r2SCAN+rVV10 predicts that the etch step Cl2(g) → Cl (on 1 W) + Cl (on 2 W) (Cl2 breaking its Cl-Cl bond) on bare tetragonal W2N(001), of the β-Mo2N type (A = 1.46 nm² per surface cell) (remark: the surface is metastable, as it has a lower form) has a difference in zero-point vibrational energy between the product and the separated reactants of 0.05 eV.
r2SCAN+rVV10 gives the reaction O-H* + Hf(NEt2)4 → O-Hf(NEt2)3* + HNEt2 (first ligand exchange) on α-Al2O3(0001), hydroxylated, 15.3 bridging OH groups/nm² (lateral cell area of 1.37 nm²) (remark: other bonds change too) a ZPE(separated products) − ZPE(separated reactants) of 0.00 eV.
r2SCAN+rVV10 gives the etch step (*Ge)2(*SiF)GeF + F(g) → (*Ge)2GeF2 + *SiF• (F• breaking the Ge-Si dimer bond, from the Ge side) on Si0.5Ge0.5(100) (2×1) reconstruction with one F on each atom of the dimers (A = 1.22 nm² per surface cell) (remark: one random arrangement of the alloy) a difference in zero-point vibrational energy between the product and the separated reactants of 0.04 eV.
r2SCAN+rVV10 predicts that the etch step (*Ge)(*Si)(*SiH)SiH + H(g) → (*Ge)(*SiH)SiH2 + *Si• (H• breaking the Si-Si back bond; Ge in place of one of the site's Si neighbours) on Si(100)-(2×1), with one H on each dimer atom (1.18 nm² cell) has a difference in zero-point vibrational energy between the product and the separated reactants of 0.19 eV.
r2SCAN+rVV10 predicts that the etch step (*N)2SiF2 + COF2(g) → (*N)SiF3 + *N(COF) (COF2 breaking the Si-N back bond; once the site has reacted with 1 HF) on Si3N4 (amorphous, surface F: 4.3 nm⁻², surface NH: 4.3 nm⁻²) (attack on the 1.72 Å bond of the Si with pre-reaction bonds to F (1.58, 1.58 Å) and N (1.72, 1.74 Å), in a cell of 1.16 nm²) (remark: its edge-sharing tetrahedra may be unusually reactive; one patch of a glass that a learned potential made; one site of one small amorphous model; the surface is metastable, as it has a lower form) has a zero-point energy difference, product minus isolated reactants of 0.05 eV.
r2SCAN+rVV10 predicts that the etch step *RuCl2 + *Cl → RuCl3(g) (the Ru is an adatom, and takes Cl from the terrace) on Ru(0001) with 1.0 Cl per nm² on its terrace (1.01 nm² cell) (remark: the open-shell product is less sure) has a ZPE correction to ΔEr to the separated products of -0.05 eV.
r2SCAN+rVV10 gives the etch step *Pt + *O → PtO(g) (the Pt is an adatom, and takes O from the terrace) on Pt(111) at a terrace loading of 0.9 O/nm² (A = 1.07 nm² per surface cell) (remark: its electronic state is in doubt; the open-shell product is less sure) a ZPE correction to ΔEr to the separated products of -0.05 eV.
r2SCAN+rVV10 predicts that the reaction Cl* + H* → HCl(g) (recombinative desorption) at neighbouring atoms of two dimers in one row (Si-Cl and Si-H) on Si(001) 2×1 surface, H-terminated away from the reaction site, with one C atom immediately beneath the site (lateral cell area of 2.36 nm²) has a ZPE correction to the reaction energy, with separated products as the final state of -0.08 eV.
r2SCAN+rVV10 gives the etch step *AlF + *N + HF(g) + H2O(g) → *AlF-F + *N-H + H2O(g) (HF splitting its H-F bond over AlF and N, with H2O as the proton's relay) on AlN(0001), with three F for every four top Al atoms (1.00 nm² cell, site where one nitrogen atom initially has bonds of 1.91, 1.93, 1.94 and 1.95 Å to aluminum) (remark: other bonds change too; the polar slab has an unscreened field; the product isn't quite the equation's) a ΔE_ZPE (separated reactants → separated products) of 0.14 eV.
r2SCAN+rVV10 predicts that the reaction Ta-N + HF → Ta-F + H-N of one molecule with one Ta-N bond in Ta3N5 with an amorphous structure (local geometry of one bond selected for a low transition state: length 2.11 Å, Ta–N–Ta angles involving it 91° and 138°, 7 N nearest neighbours at the attacked Ta, 3 Ta at the leaving N) (remark: a learned potential made the glass; other bonds change too; the molecule splits at another bond first; the attacked bond doesn't fully break) has a ΔE_ZPE for the reaction (starting from the free gas and the empty glass) of 0.12 eV.
r2SCAN+rVV10 predicts that the etch step *MoO + *O → MoO2(g) (the Mo is an adatom, and takes O from the terrace) on Mo(110) at a terrace loading of 8.0 O/nm² (A = 1.12 nm² per surface cell) (remark: the initial surface has a lower form; the open-shell product is less sure) has a ZPE correction to ΔEr to the separated products of -0.05 eV.
r2SCAN+rVV10 predicts that the reaction Si-O + H2O → Si-OH + H-O of one molecule with one Si-O bond in Zn2SiO4 with an amorphous structure (scission of one typical 1.62 Å bond, first shell of attacked Si: 4 O, of departing O: 1 Si + 2 Zn, O-centered angles involving this bond 120° and 141°) (remark: a learned potential made the glass; other bonds change too; the attacked bond doesn't fully break) has a ΔE_ZPE for the reaction (starting from the free gas and the empty glass) of 0.09 eV.
r2SCAN+rVV10 predicts that the ligand transfer F* + GeCl4 → Cl* + GeFCl3, which hands Cl to a top Hf atom (originally bonded to 5 F and 3 O) on fluorinated monoclinic HfO2(-111) surface at a F coverage of 18.3 nm⁻² (A = 1.31 nm² per surface cell) (remark: other bonds change too; the product has a lower form; the starting site has a lower form; the surface is metastable, as it has a lower form) has a ZPVE correction to ΔE_rxn (separated products relative to separated reactants) of 0.00 eV.
r2SCAN+rVV10 predicts that the reaction GeCl2(g) → GeCl2* (addition to dangling bonds; the Ge atom bridges the two sites) at the two atoms of one dimer (bare Ge and bare Ge) on 2×1-reconstructed clean Ge(001) (lateral cell area of 2.56 nm²) has a zero-point vibrational contribution to the energy of reaction, with the separated reactants as the zero of energy and the product as the final state of 0.04 eV.
r2SCAN+rVV10 gives the reaction O-Hf(C5H5)(NMe2)2* + H → O-Hf(C5H5)(NMe2)* + HNMe2 (ligand's removal by a hydrogen atom; following O-H* + HfCp(NMe2)3 → O-Hf(C5H5)(NMe2)2* + HNMe2; the grafted Hf is bonded to one O of the surface) on α-cristobalite SiO2(101) surface with a single-silanol density of 4.9 nm⁻² (lateral cell area of 1.63 nm²) (remark: other bonds change too) a ZPE(separated products) − ZPE(separated reactants) of 0.27 eV.
r2SCAN+rVV10 gives the etch step HCl(g) → Cl (on 1 Ta) + H (on 1 C) (HCl breaking its H-Cl bond) on bare (100) facet of TaC (A = 1.29 nm² per surface cell) a difference in zero-point vibrational energy between the product and the separated reactants of 0.05 eV.
r2SCAN+rVV10 predicts that the reaction OH* + MeSO3H → O3SMe* + H2O (surface group's replacement) on bixbyite In2O3(111) with a bridging hydroxyl coverage of 3.4 OH/nm² (lateral cell area of 1.78 nm²) (remark: the product isn't quite the equation's) has a ZPE(separated products) − ZPE(separated reactants) of -0.06 eV.
r2SCAN+rVV10 predicts that the etch step XeF2(g) → F (on 3 Rh) + XeF (on 1 Rh) (XeF2 breaking its Xe-F bond) on bare Rh(111) (0.99 nm² cell) (remark: r2SCAN+rVV10's magnetism here may be an artefact) has a difference in zero-point vibrational energy between the product and the separated reactants of -0.01 eV.
r2SCAN+rVV10 predicts that the reaction O-H* + O-Hf(NEtMe)3* → (O)2Hf(NEtMe)2* + HNEtMe (later ligand exchange; following O-H* + Hf(NEtMe)4 → O-Hf(NEtMe)3* + HNEtMe; the grafted Hf is bonded to two O of the surface) on hydroxylated m-ZrO2(-111) with 4.5 bridging OH groups per nm² (lateral cell area of 1.33 nm²) (remark: other bonds change too) has a ZPE correction to the reaction energy, with separated products as the final state of 0.00 eV.